Computed values

r2SCAN meta-GGA predicts that ScAsO3 (R3m) (temp. 300 K) has a 50% quantile of the κL-weighted phonon frequency distribution for a 100 nm grain size of 81 cm⁻¹ and a 90% quantile of the κL-weighted phonon frequency distribution for a 100 nm grain size of 144 cm⁻¹.
r2SCAN + SOC predicts that CuLaBaTe2Se (Cmcm) (remark: The undoped crystal's own electrons and holes change the coefficient by 10 μV/K or more up to 10¹⁸ per cm³ at 900 K, and the second set's often at heavier doping and lower temperature too. Those values hang on the gap, and on giving electrons and holes the same relaxation time. r2SCAN usually makes a gap too narrow. HSE06 gives these bands a gap of 1.22 eV) has an intrinsic S at 600 K of -191 μV K⁻¹ and an intrinsic S at 900 K of -188 μV K⁻¹.
r2SCAN meta-GGA predicts that D019 Co3Mo (temp. 600 K) (remark: metallic, and in good metals electrons carry most of the heat; the lattice part leaves out scattering by electrons, so may be too high) has a phonon thermal conductivity of 13 W m-1 K-1, a κ_lat without phonon-isotope scattering of 14 W m-1 K-1, a lattice thermal conductivity at a crystallite size of 100 nm of 11 W m-1 K-1, a phononic thermal diffusivity of 3.7 mm²/s, a heat capacity at constant volume (Cv) of 3.51 MJ/(m³ K) and an anharmonic linewidth/frequency (heat-capacity-weighted, %) of 0.70.
r2SCAN meta-GGA predicts that NASICON-type CaZr4P6O24 has a calculated smallest valence-to-conduction band separation at the same k-point of 4.99 eV.
HSE06 hybrid DFT gives Sb5O10P (P2_12_12_1) an ε_inf of 4.25, a real part of the refractive index of 2.06, a birefringence magnitude of 0.103, a sub-bandgap reflectance of 0.120 and an electronic polarisability of 30.5 Å³ per formula unit.
HSE06 + SOC gives Ge2TeSe (R3m) an intrinsic S at room temperature of -124 μV K⁻¹, an intrinsic S at 600 K of -108 μV K⁻¹ and an intrinsic S at 900 K of -100 μV K⁻¹.
r2SCAN+rVV10 and r2SCAN gives r-BN (R3m) a largest longitudinal piezoelectric stress constant of 0.37 C m⁻², a maximum longitudinal piezoelectric strain constant of 3.3 pC/N, a maximum shear piezoelectric response d_shear of 3.2 pC/N, a magnitude of the hydrostatic piezoelectric strain constant of 3.2 pC/N, a largest longitudinal open-circuit electric field per unit uniaxial stress of 117 mV m/N and a square of the maximum thickness-mode electromechanical coupling factor of 1.5 %.
PBEsol + SOC gives fluorite PaO2 a phonon energy at 50% accumulation of the 77 K electrical resistivity of 18 meV.
r2SCAN meta-GGA predicts that the Sr 3d level in cubic SrSi2 (reference: strontium, in space group 225) has an electron binding energy with the Fermi level taken as zero of 133.68 eV, a XPS binding energy shift of -0.52 eV, a ΔBE (initial-state contribution) of -0.80 eV and a final-state contribution to the CLS of 0.27 eV.
r2SCAN meta-GGA gives BaGeB2Se6 (P1) a n for E ∥ (θ = 68° from z, φ = 163° from x) of 2.535, a n for E ∥ (θ = 79° from z, φ = −103° from x) of 2.574 and a n for E ∥ (θ = 25° from z, φ = 12° from x) of 2.715.
r2SCAN meta-GGA predicts that ScTeO3F (Pnna) (temp. 600 K) has a lattice thermal conductivity along the a axis of 1.7 W m-1 K-1, a b-axis lattice thermal conductivity of 1.5 W m-1 K-1 and a κL along c of 1.8 W m-1 K-1.
PBEsol on HSE06 bands + SOC gives electron carriers in hafnium zirconium oxide (HfZrO4) (P2_1) (remark: Along at least one direction, the mobility isn't converged) a m*_cond ∥ a at room temperature of 2.7 m_0, a b-axis conductivity mass at room temperature of 2.0 m_0 and a conductivity effective mass along the c axis at room temperature of 4.3 m_0.
r2SCAN+rVV10 gives cesium platinum chloride (Cs2PtCl4) (P4/mmm) a F_vib(50 K) of 23 meV per atom, a F_vib(100 K) of 16 meV per atom, a F_vib(200 K) of -13 meV per atom, a F_vib(298 K) of -52 meV per atom, a F_vib(600 K) of -216 meV per atom and a F_vib(1000 K) of -494 meV per atom.
HSE06 + SOC gives electron carriers in SrZnC2N4 (Cmcm) an absolute Seebeck coefficient S(T = 300 K) at doping level N = 1e+18 cm⁻³ of -518 μV K⁻¹, an absolute Seebeck coefficient S(T = 300 K) at doping level N = 1e+19 cm⁻³ of -321 μV K⁻¹, an absolute Seebeck coefficient S(T = 300 K) at doping level N = 1e+20 cm⁻³ of -136 μV K⁻¹ and an absolute Seebeck coefficient S(T = 300 K) at doping level N = 1e+21 cm⁻³ of -32 μV K⁻¹.
r2SCAN meta-GGA predicts that D8m V5Si3 (temp. 300 K) (remark: metallic, and in good metals electrons carry most of the heat; the lattice part leaves out scattering by electrons, so may be too high) has a phonon thermal conductivity of 16 W m-1 K-1, a κ_lat without phonon-isotope scattering of 16 W m-1 K-1, a lattice thermal conductivity at a crystallite size of 100 nm of 10 W m-1 K-1, a phononic thermal diffusivity of 5.9 mm²/s, a heat capacity at constant volume (Cv) of 2.74 MJ/(m³ K) and an anharmonic linewidth/frequency (heat-capacity-weighted, %) of 0.51. Experiment gives it a thermal conductivity of 12.56 W/(m K) (293 K).
r2SCAN meta-GGA predicts that Cu3POSe3 (Cm) has an upper limit of the phonon spectrum of 1019 cm⁻¹, an ωLO,max at Γ of 1019 cm⁻¹, a mean phonon frequency of 205 cm⁻¹, a first-moment Debye temperature of 393 K, a largest phonon band gap of 565 cm⁻¹ and a vibrational energy at 0 K of 38.1 meV per atom.